Computed values

[r²SCAN+rVV10] a-SiO₂ surface, F surface density 4.1 nm⁻², top Si atom (originally bonded to 3 O and 1 F) carrying 1 Me2amd (the surface has 1 F fewer; Me2amd = N,N'-dimethylacetamidinate), periodic surface cell, 1.45 nm² in area (remark: a state may be metastable; one patch of a glass that a learned potential made): Bader net atomic charge (NAC) of Si = 3.32 e, overall QTAIM (Bader) charge of the ligands = -0.73 e, outward displacement of the Si atom = 0.03 Å, shortest Si–surface bond length = 1.64 Å, number of bonds still linking the Si atom to the surface = 3
[r²SCAN+rVV10] clean InN (11-20) facet, reaction Si (adatom) + In (top layer) → Si (top layer) + In (adatom) (incorporation of an adatom), slab model with a 1.40 nm² lateral cell: Bader charge of the Si atom (as an adatom) = 2.14 e